Simulation summary

## IrSn2 (space group Fm-3m, no. 225), Cr dopant on a Sn site, substitution level 1/16
r2SCAN results
near-Fermi-level density of states (DOS, window half-width ≈ 0.4 eV): 0.423 states/eV per atom
spin polarization P close to the Fermi level: 5.32 %
total magnetization of the cell: 2.621 μ_B
largest local magnetic moment (spin contribution): 3.409 μ_B

## (10-10)-oriented BaO3Pd surface (space group P63mc, no. 186), 9.8 Å thick layer
r2SCAN results
valence band maximum below the vacuum level: 3.99 eV